{"compound": "InB3Sb2As2", "space_group": "Amm2", "method": "DFT-r2SCAN", "longest In bond length in the first coordination shell [angstrom]": 2.652}
{"compound": "orthorhombic perovskite yttrium indium oxide", "system": "at 3 GPa", "method": "DFT-r2SCAN", "longest In bond length in the first coordination shell [angstrom]": 2.190, "relative volume change [%]": -1.791}
{"compound": "In2O3", "space_group": "C2/m", "system": "+3% uniaxial strain along [100]", "method": "DFT-HSE06", "longest In bond length in the first coordination shell [angstrom]": 2.814, "average lateral strain [%]": -0.648}
{"compound": "Al3AsInP2Sb", "space_group": "Amm2", "system": "at 4.5 GPa", "method": "DFT-r2SCAN", "longest In bond length in the first coordination shell [angstrom]": 2.655, "relative volume change [%]": -5.552}
{"compound": "indium antimonide-IV", "space_group": "Cmcm", "system": "-1.2% [001] uniaxial strain", "method": "DFT-PBEsol", "longest In bond length in the first coordination shell [angstrom]": 3.458, "average lateral strain [%]": 0.246}
{"compound": "In3Ga2P3As2", "space_group": "Imm2", "method": "DFT-HSE06", "longest In bond length in the first coordination shell [angstrom]": 2.610}
{"compound": "AsGa2In3P4", "space_group": "Imm2", "method": "DFT-HSE06", "longest In bond length in the first coordination shell [angstrom]": 2.603}
{"compound": "In3GaSbAs3", "space_group": "Amm2", "system": "+2.4% biaxial strain in the (100) plane", "method": "DFT-r2SCAN", "longest In bond length in the first coordination shell [angstrom]": 2.849, "(100) out-of-plane strain [%]": -1.368}